Calculated properties

r²SCAN+rVV10 run on initially bare MgO(100), after adsorbing 5.7 HCl per nm², 1.41 nm² cell (remark: a rebuilt layer, which a real surface needn't reach; from a provisional projection) finished: arithmetic mean of the Cl-Mg ICOHP over added Cl atoms bonded to 2 Mg = -1.37 eV, ICOBI_avg (Cl–Mg) for added Cl with 2 Cl–Mg bonds = 0.18